Simulation summary

When Cd2SnS2Te in P3m1, #156 is calculated with DFT-r2SCAN, the mass density is 4.715 g/cm3, the mean nearest-neighbour distance is 2.649 angstrom, the lattice parameter a is 4.372 angstrom, the c-axis length is 11.39 angstrom and the mean distance between the tin site and the 4 closest atoms is 2.899 angstrom.
When V2W in I4/mmm, #139 (at the lattice parameters of Nb2W) is calculated with WC, the mean density of states in a window of roughly ±0.2 eV centred on EF is 1.524 states/eV per atom and the ⟨vF⟩ is 2.943 10⁵ m/s.
We ran HISS+SOC on Ti3Ir2Pt in P4/mmm, #123 ((001) biaxial strain, ε = +2.4%) and found that its mean atomic volume is 15 Å³/atom.
When SrPdIn in P-6m2, #187 is calculated with vdW-DF3-opt1, the calculated bandgap is 0.0 eV.